First-principles data

crystal	method	remark	calculated gap without tail states [eV]
a-Ge–Si–Sb–Te–Se (15 at.% Ge, 15 at.% Si, 14 at.% Sb, 43.1 at.% Te and 12.9 at.% Se)	HSE	a learned potential made the glass	1.56
a-Ge–Sb–Se (24 at.% Ge, 12 at.% Sb and 64 at.% Se)	r2SCAN+D3	a learned potential made the glass	1.67
amorphous Ge22Si18Se60	HSE	a learned potential made the glass	2.39
a-As–Sb–Se (47 at.% As, 11.5 at.% Sb and 41.5 at.% Se)	HSE	a learned potential made the glass	1.89
amorphous As27Ga10Ge8S55	HSE	a learned potential made the glass	2.54
amorphous Ge33Se56.3S10.7	HSE	a learned potential made the glass	2.30
a-Ge–Si–Te (27 at.% Ge, 13 at.% Si and 60 at.% Te)	HSE	a learned potential made the glass	1.39
a-Ge–Si–Te–Se (40 at.% Ge, 7 at.% Si, 39.2 at.% Te and 13.8 at.% Se)	HSE	a learned potential made the glass	1.46
amorphous Ge31As27Se29.4Te12.6	HSE	a learned potential made the glass	1.65
a-Si–As–Te–Se (11 at.% Si, 18 at.% As, 58.2 at.% Te and 12.8 at.% Se)	HSE	a learned potential made the glass	1.49
amorphous Sb13Ga11Ge8Se68	HSE	a learned potential made the glass	1.98
amorphous As28Si13Te52.5Se6.5	HSE	a learned potential made the glass	1.63
a-Ge–As–Te–S (36 at.% Ge, 19 at.% As, 6.3 at.% Te and 38.7 at.% S)	HSE	a learned potential made the glass	1.90
amorphous Ge33As7Se60	HSE	a learned potential made the glass	2.18
a-Ga–Ge–Se (15 at.% Ga, 31 at.% Ge and 54 at.% Se)	HSE	a learned potential made the glass	2.12
amorphous Sb23Ge18As13Te37.7Se8.3	HSE	a learned potential made the glass	1.36